First-principles data

Calculations on Bi2STeCl2 (#156) with rVV10 yield a frequency of the lowest Γ-point optical mode (negative values denote imaginary frequencies) of 22.27 1/cm. Calculations on OsLaNaH6 (#216) with r2SCAN+rVV10+SOC yield a me* of 0.80 m0.